First-principles data

[PBEsol ΔSCF on r2SCAN+rVV10 geometries] silanol-terminated SiO₂ (α-cristobalite, (101) face) with 4.9 single ≡Si–OH sites per nm², surface O atom (bonded to H and Si, and to Hf of the adsorbate; level with the adsorbate-free surface's top heavy atom) beside the adsorbed product of the step O-Hf(NEt2)3* + H2O → O-Hf(NEt2)2(OH)* + HNEt2 (earlier: Hf(NEt2)4 binds at O-H and loses NEt2 as HNEt2), coverage 0.61 per nm² (remark: its lab check passed, but had no case like this; the product may have lower forms): O 1s core ionization energy (relative to the vacuum level of the surface with no adsorbate, calibrated using one experimental peak) = 538.71 eV, ΔE_B(O 1s) relative to the substrate line = 0.77 eV